Calculated properties

Q: What does rev-vdW-DF2 give for the reaction MoO2I2* + Si(CH3)3* → MoO2I* + SiI(CH3)3* on Mo(110) (remark: this method missed its lab check)?
A: The activation barrier from the separately adsorbed reactants is 2.32 eV.

Q: What does HSE06 on r²SCAN geometries give for an O atom (bonded to 1 In and 2 Zn; to 2 In and 2 Zn without the defect; 1.92 Å from the defect) at an O vacancy holding one H (charge +1; as H on metal; the missing O was bonded to 1 In, 1 Ga and 1 Zn; nearest metals In at 2.1 Å, Zn at 2.4 Å, Ga at 3.3 Å, In at 3.5 Å and Zn at 3.7 Å) in low-density amorphous structure of InGaZnO₄ at 5.24 grams per cubic centimetre (remark: such values missed their lab check; a learned potential made the glass; includes a lasting rearrangement of the glass; the sign means little, as η is near 1)?
A: The quadrupole coupling C_Q of ¹⁷O is -5.88 MHz.

Q: What does r²SCAN+rVV10 give for the reaction SiH2I2(g) → SiH2I* + I* (dissociative adsorption) at two bonded surface atoms (bare Si and bare Si) on H-covered Si(110) surface, apart from the reacting sites (1.25 nm² simulation cell) (remark: not checked against measurements)?
A: The adsorption energy before reaction (negative if bound) is -0.67 eV and the reaction energy (from the separated reactants to the product) is -2.70 eV.

Q: What does ωB97X-D3(BJ) give for gaseous SiHF2Cl (name: chlorodifluorosilane)?
A: The zero-point energy is 0.458 eV, the lowest harmonic wavenumber is 228 cm-1 and the highest harmonic wavenumber is 2365 cm-1.

Q: What does r2SCAN give for B on Ga's site next to a vacancy of Ga in zinc-blende GaAs [F-43m] (charge -3, Cs symmetry)?
A: The mean distance from B to 4 As neighbours (for the defect's B, 64-site cell, one k-point) is 2.176 Å and the net spin moment is 0 μB.

Task: estimate the rev-vdW-DF2//r²SCAN+rVV10 result for the removal of one surface atom as TiF4(g) on originally bare TiN(100) in which 8.4 N per nm² were replaced by 3 F apiece (in-plane supercell area: 0.71 nm2) (remark: not checked against measurements; a rebuilt layer, which a real surface needn't reach; an upper bound).
Answer: removal energy (at the easiest site found, with any ligands taken from the surface) 1.43 eV

Q: What does HSE06-D3(BJ)//r²SCAN+rVV10 give for the reaction O-H* + Ru(tmm)(CO)3 → O-Ru(CO)3(tmm·H)* (Ru(tmm)(CO)3 = tricarbonyl(trimethylenemethane)ruthenium) at a full inhibitor layer of butyltrihydroxysilane (bound by Si(nBu)(OH)3 → SiC4H11O3* + H*; 2.8 per nm²), less one molecule per cell, on methylated amorphous SiO₂ with 2.8 Si-CH₃/nm² and 1.4 OH/nm² (model of SiOCH) (1.45 nm² periodic slab model) (remark: not checked against measurements; a higher saddle may lie on the way; a surface atom is drawn up, over an unknown barrier; an unconfirmed saddle; one patch of a glass that a learned potential made; the slab may have a lower form)?
A: The transition-state energy (relative to the separated reactants) is 1.11 eV, the activation barrier (from the adsorbed state) is 1.92 eV and the shift of the transition-state energy by the inhibitor (inhibited less uninhibited surface, each at its best site) is 0.67 eV.

Q: What does HSE06 give for V_O containing one H in amorphous In_5Ga_1Zn_3O_x (remark: a learned potential made the glass; not checked against measurements; leaves out levels buried in the valence band; some of its traps are shallow in r2SCAN, and may ionise in a larger cell)?
A: The standard deviation over sites of the filled Kohn-Sham defect level (charge -1) is 0.25 eV.

Q: What does rev-vdW-DF2 give for CHOH* dissociation to COH* + H* at the (101̄1) surface of ruthenium (remark: this method missed its lab check)?
A: The activation barrier from the adsorbed reactant is 0.06 eV.

Q: What does PBE0-D3(BJ)//ωB97X-D3(BJ) give for the gas-phase dissociation BMe3(NMe3) → BMe3 + NMe3 (remark: not checked against measurements)?
A: The bond dissociation energy at 0 K is 0.62 eV.

Q: What does PBEsol + Landauer transport give for the Σ3 (111) symmetric tilt grain boundary about the [11̄0] axis in CsCl-type NiAl, with Al substituting for Ni (3.52 solutes per nm² of boundary) (remark: the same calculation in r2SCAN missed its lab check on pure metals' clean boundaries; may not be converged)?
A: The specific resistance added to the clean boundary's is 0.217 fΩ m², the specific resistance is 0.896 fΩ m², the mean electron reflection probability is 49.3 % and the Landauer conductance per area is 0.5504 ×10¹⁵ S/m².

Task: estimate the r²SCAN+rVV10 result for single Au atom on free-standing ML 1H-WSe₂ with an in-plane Se divacancy, both vacancies in the top face at adjacent sites (adatom arriving from the upper side, at its relaxed position) (remark: this method missed its lab check).
Answer: height above the sheet's mid-plane 1.83 Å

Q: What does ωB97M-V//r²SCAN+rVV10 give for the etch reaction 1/2 In2O3(s) + 3 HCl(g) + TMEDA(g) → InCl3(TMEDA)(g) + 1.5 H2O(g) (TMEDA = tetramethylethylenediamine) of In₂O₃(s) [Ia-3] (remark: only r2SCAN+rVV10 has a lab check's verdict; the last uptake includes an O atom's return to its site)?
A: The overall reaction energy per atom removed is -2.15 eV.

Q: What does binary-encounter-Bethe (BEB) theory on Hartree-Fock orbitals with an ωB97M-V threshold give for gaseous SF4Cl (name: chlorotetrafluorosulfur)?
A: The peak total electron-impact ionization cross section is 8.81 Å².

Task: estimate the r2SCAN result for an O atom (neighbours Ga at 1.84 Å (which has 4 O), Ga at 1.87 Å (3 O), Ga at 1.93 Å (5 O); 2.26 Å from the defect) at an O vacancy (charge +1; the missing O was bonded to 1 Ga and 3 Zn; nearest metals Zn at 1.4 Å, Ga at 1.6 Å, Ga at 3.2 Å, Zn at 3.2 Å and Ga at 3.6 Å) in a-InGaZnO (In:Ga:Zn = 1:3:2) (remark: a learned potential made the glass; this form is never the stable one in HSE06).
Answer: net s spin on the atom (in its PAW sphere) 0.005 electrons and net p spin on the atom (in its PAW sphere) 0.060 electrons

Q: What does r²SCAN + T-matrix and Boltzmann transport give for B on N's site in wurtzite GaN [P63mc] (charge +4, B relaxed off the site, like an interstitial beside a vacancy, no free-carrier scattering, 1e20 defects/cm³, averaged over directions) (remark: this method missed its lab check on dopants that give free carriers; the defect's scattering is probably a little low; rough, as a distortion around the defect is nearly unstable)?
A: The lattice thermal conductivity at 200 K is 70.6 W/(m K), the lattice thermal conductivity at 400 K is 43.0 W/(m K) and the lattice thermal conductivity at 600 K is 33.5 W/(m K).

Task: estimate the r²SCAN+rVV10 result for a fluorine-terminated rutile SnO₂(110) slab (4.7 on-top and 4.7 bridge-site F per nm²) that has adsorbed 1.6 HF per nm² (in-plane supercell area: 1.29 nm2) (remark: sensitive to the slab's thickness).
Answer: mean Bader charge (added F bonded to 1 H) -0.76 e and mean F-H bond length (added F bonded to 1 H) 0.940 Å

Task: estimate the PBEsol on r²SCAN geometries result for the coherent twin boundary on (111) in Rh [Fm-3m] (under 2% compressive biaxial strain in the plane) (remark: not checked against measurements).
Answer: fault energy 116 mJ/m²

Q: What does r2SCAN give for H interstitial migration in titanium aluminide [#123] (highest saddle point for diffusion in the (001) plane, H coordinated by 1 Al and 2 Ti) (remark: run without spin, though r2SCAN would give the crystal moments)?
A: The Bader charge of H is -0.94 e and the Bader volume of H is 6.2 Å³.

Q: What does rev-vdW-DF2 give for O_Se in free-standing puckered monolayer SnSe?
A: The most stable charge with Fermi level in mid gap is 0.00 e.

Task: estimate the rev-vdW-DF2 result for the reaction Zn(N(CH3)2)* → Zn* + N(CH3)2* on W(110) (remark: this method puts whole depositions too far uphill).
Answer: reaction energy (each species adsorbed separately) -0.48 eV

Task: estimate the optB88-vdW//r²SCAN+rVV10 result for the reaction [C2H3O2]* + RuCpEt(CO)2 → [C2H3O2]Ru(C5H5)Et(CO)* + CO (RuCpEt(CO)2 = dicarbonyl(cyclopentadienyl)(ethyl)ruthenium) at a full inhibitor layer of acetic acid (bound by AcOH + NH2* → C2H3O2* + NH3; 4.3 per nm²) on a-Si₃N₄ with 4.3 NH₂/nm² and 4.3 NH/nm² (1.16 nm² periodic slab model) (remark: not checked against measurements; its edge-sharing tetrahedra may be unusually reactive; one patch of a glass that a learned potential made; the separated products may be too high; the slab has a lower form).
Answer: reaction energy (from the separated reactants to the separated products) 1.04 eV

Task: estimate the ωB97M-V//PBE0-D3(BJ) result for the gas-phase reaction Sn(CH2SiMe3)Cl3 → SnCl3 + CH2SiMe3.
Answer: bond dissociation enthalpy at 298 K 295.3 kJ/mol, Gibbs energy of reaction at 298 K and 1 bar 236 kJ/mol, Gibbs energy of reaction at 500 K and 1 bar 193 kJ/mol and Gibbs energy of reaction at 700 K and 1 bar 151 kJ/mol

Q: What does HSE06 give for GaYI [#164] (r2SCAN-optimized geometry) (remark: without dispersion, so weakly bound layers or chains may lie too far apart; its Fermi surface is small, so slight doping could change this greatly)?
A: The mean Fermi velocity is 2.64 ×10⁵ m/s.

Task: estimate the PBEsol result for wurtzite ZnO with Ca on 8.33% of the cation sites ((0001) film at 0% biaxial strain, one quasi-random Zn44Ca4O48 cell) (remark: the same calculation in HSE06 missed its lab check).
Answer: calculated band gap (counting any defect levels) 0.98 eV

Q: What does r²SCAN molecular dynamics give for one impact of a neutral 5 eV O atom on bare monoclinic HfO2(-111) (incident along the normal, on a line that passes 0.80 Å from O 1.2 Å below the top and 1.59 Å from Hf 1.2 Å below the top, slab at 0 K) (remark: one trajectory, not a mean)?
A: The greatest depth of the O (below the host's highest atom, negative above it) is 0.93 Å, the closest approach of the projectile to any Hf atom is 1.69 Å and the closest approach of the projectile to any O atom is 1.22 Å.

Task: estimate the HISS result for interstitial H near the interface of amorphous HfO2 on amorphous InGaZn4O7 (0.7 Å into the amorphous HfO2 from interface 2, bonded to 1 O at charge +1, bonded to 1 In + 1 Zn at charge -1) (remark: one site in one model; one charge is only metastable; its depth differs with its charge; the same calculation in HSE06 missed its lab check).
Answer: transition level above valence band of amorphous InGaZn4O7 (+1/-1) 4.10 eV

Q: What does LAK on r²SCAN geometries give for an O atom (bonded to 1 Ga and 3 Zn; 2.91 Å from the defect) at an O vacancy holding one H (charge +1; as H on metal; the missing O was bonded to 2 Ga and 1 Zn; nearest metals Ga at 1.7 Å, Zn at 1.8 Å, Ga at 3.0 Å, Zn at 3.5 Å and Zn at 3.5 Å) in amorphous Ga-Zn oxide (Ga:Zn = 1:5) (remark: such values missed their lab check; a learned potential made the glass; includes a lasting rearrangement of the glass)?
A: The quadrupole coupling C_Q of ¹⁷O is 1.95 MHz.

Q: What does RPBE give for Cu on the Al sublattice at the Σ5 (310)[001] symmetric tilt GB of θ-phase CuAl₂ (boundary-plane supercell of 0.91 nm² containing one antisite atom) (remark: not checked against measurements)?
A: The Rice-Wang change in the work of separation per antisite atom (negative if embrittling) (antisite atom at its most stable site on either fracture surface) is 0.07 eV.

Task: estimate the PBEsol on rescaled r²SCAN geometries result for N trapped at a vacancy of Rh in rhodium silicide [#62] (N adjacent to 3 Si and 1 Rh) (remark: not checked against measurements).
Answer: binding energy of interstitial N to the vacancy (positive if they attract, without zero-point energy) 2.08 eV and binding energy of interstitial N to the vacancy (positive if they attract, with zero-point energy from r2SCAN) 2.09 eV

Q: What does r²SCAN+rVV10 give for the reaction Ru(tmm)(CO)3 → Ru(tmm)(CO)2* + CO (Ru(tmm)(CO)3 = tricarbonyl(trimethylenemethane)ruthenium) at a full inhibitor layer of 3-hexyne (bound by hexyne + H* → C6H11*; 2.8 per nm²) on Cu₂O(100) slab with 5.6 bridge-bonded OH per nm² (native Cu oxide model) (1.43 nm² periodic slab model) (remark: an unconfirmed saddle)?
A: The reacting Ru-O distance at the transition state is 2.91 Å and the reacting Ru-C distance at the transition state is 2.90 Å.

Q: What does DLPNO-CCSD(T)/CBS//B3LYP-D4 plus ωB97M-V/SMD solvation give for the aqueous-phase reaction between HCl and SiF₂(SiH₃)₂ forming SiF₂Cl(SiH₃) and SiH₄ (1 mol dm⁻³ in pure water, undissociated forms, no explicit solvent) (remark: checked against only a few measurements)?
A: The Gibbs energy of reaction at 25 °C is -111.7 kJ/mol.